Computed values

crystal  system  functional  maximum restoring force F_max on S [eV/Å]  height gained by the sulfur atom at the force maximum [Å]  trajectory angle to the surface normal upon detachment of the sulfur [degrees]  parallel kinetic energy E_∥ of S on clearing the surface [eV]  slab KE as S clears the surface [eV]  greatest atomic displacement in the substrate at the instant the recoiling S escapes [Å]
initially bare Cu(110), then modified (added S: 11.2 per nm²)  recoil ejection of S from the surface, kick along the outward normal to the S atom, which has 4 S-Cu bonds to the surface and is outermost, 0.72 nm² cell at 0 K, one trajectory after a recoil of 6.542 eV  r2SCAN molecular dynamics  3.24  1.06  7  0.01  0.29  0.53